| Compound | Space group | Case | Method | Remark | Phonon mean free path (MFP) at which cumulative κ reaches 50% of the total [nm] |
|---|---|---|---|---|---|
| ZnInGaO4 | R3m | Pt on In's site, ordered model, charge +1, no free-carrier scattering, 1e20 defects/cm³, 300 K, relaxation-time approximation | HSE06 (partly with r2SCAN force constants) + T-matrix and Boltzmann transport | the same calculation in r2SCAN missed its lab check on dopants that give free carriers; the defect's scattering is probably a little low; the real, disordered material conducts heat much less well | 170 |